Within PBE, Li2YInO4 in I-4m2 is found to have a mean electron effective mass of 0.40 electron masses.